At the r²SCAN level, a Ga atom (bonded to 4 O at 1.83 to 1.94 Å) in amorphous In-Ga-Zn oxide (In:Ga:Zn = 1:4:1) (defect-free, quenched sample 8) (remark: such values missed their lab check; a learned potential made the glass) shows a quadrupole coupling C_Q of ⁷¹Ga of 13.0 MHz and a field-gradient asymmetry η of 0.36.
At the HSE06 on r²SCAN geometries level, a Ga atom (bonded to 4 O at 1.82 to 1.86 Å) (the 2nd highest in coupling of 4 such) in amorphous Ga-Zn mixed oxide with a molar Ga-to-Zn ratio of 2:1 (melt-quench model no. 8, without defects) (remark: such values missed their lab check; a learned potential made the glass) shows a quadrupole coupling C_Q of ⁷¹Ga of 13.0 MHz.
At the r²SCAN level, a Ga atom (bonded to 5 O; 3.41 Å from the defect) at interstitial H (charge -1; as a hydroxyl; nearest metals In at 2.5 Å, Ga at 2.6 Å, Ga at 2.6 Å, In at 3.0 Å and Ga at 3.2 Å) in amorphous In-Ga mixed oxide with a molar In-to-Ga ratio of 1:5 (remark: such values missed their lab check; a learned potential made the glass; metals trap two of the electrons, and in HSE06 such forms are almost never as stable as charge +1; the sign means little, as η is near 1) shows a quadrupole coupling C_Q of ⁷¹Ga of 15.9 MHz and a field-gradient asymmetry η of 0.91.
At the LAK on r²SCAN geometries level, a Ga atom (bonded to 5 O; 3.76 Å from the defect) at an O vacancy with one H 3.6 Å away (charge -1; as H on metal; the missing O was bonded to 1 In and 2 Ga; the metals nearest to the vacant site are In at 1.5 Å, Ga at 1.7 Å, In at 2.5 Å, Ga at 3.0 Å and Ga at 3.3 Å) in amorphous In-Ga mixed oxide with a molar In-to-Ga ratio of 1:2 (remark: such values missed their lab check; a learned potential made the glass; metals trap two of the electrons, and in HSE06 such forms are almost never as stable as charge +1; the sign means little, as η is near 1) shows a quadrupole coupling C_Q of ⁷¹Ga of -12.2 MHz.
At the HSE06 on r²SCAN geometries level, a Ga atom (bonded to 4 O; 2.70 Å from the defect) at an O vacancy holding one H (charge +1; as H on metal; the missing O was bonded to 1 Ga and 3 Zn; nearest metals Zn at 1.7 Å, Zn at 2.1 Å, Ga at 2.7 Å, Zn at 2.7 Å and Ga at 3.5 Å) in In-Ga-Zn oxide (amorphous, 1:3:6 metal atomic ratio) (remark: such values missed their lab check; a learned potential made the glass) shows a quadrupole coupling C_Q of ⁷¹Ga of 32.1 MHz.
According to HSE06 on r²SCAN geometries, a Ga atom (bonded to 5 O; 2.47 Å from the defect) at an O vacancy holding two H (charge +2; as one H on metal and a hydroxyl; the missing O was bonded to 1 In and 2 Ga; nearest metals Ga at 1.8 Å, In at 2.2 Å, Ga at 2.5 Å, Ga at 3.4 Å and Ga at 3.8 Å) in In-Ga-Zn oxide (amorphous, 2:3:1 metal atomic ratio) (remark: such values missed their lab check; a learned potential made the glass) has a quadrupole coupling C_Q of ⁷¹Ga of -16.3 MHz.
According to r²SCAN, a Ga atom (bonded to 4 O; 3.77 Å from the defect) at an O vacancy with one H 2.5 Å away (charge -1; as H on metal; the missing O was bonded to 3 Ga; the metals nearest to the vacant site are Ga at 1.1 Å, Ga at 1.6 Å, Ga at 2.5 Å, Ga at 3.1 Å and Ga at 3.4 Å) in amorphous Ga2O3 (a-Ga2O3) (remark: such values missed their lab check; a learned potential made the glass; metals trap two of the electrons) has a quadrupole coupling C_Q of ⁷¹Ga of -16.9 MHz and a field-gradient asymmetry η of 0.72.
At the HSE06 on r²SCAN geometries level, a Ga atom (bonded to 4 O at 1.80 to 1.89 Å) (the highest in coupling of 3 such) in amorphous Ga-Zn mixed oxide with a molar Ga-to-Zn ratio of 5:1 (melt-quench model no. 5, without defects) (remark: such values missed their lab check; a learned potential made the glass) shows a quadrupole coupling C_Q of ⁷¹Ga of -14.2 MHz.
At the r²SCAN level, a Ga atom (bonded to 4 O at 1.82 to 1.94 Å) in amorphous In-Ga-Zn oxide (In:Ga:Zn = 1:1:2) (defect-free, quenched sample 7) (remark: such values missed their lab check; a learned potential made the glass) shows a quadrupole coupling C_Q of ⁷¹Ga of 21.1 MHz and a field-gradient asymmetry η of 0.64.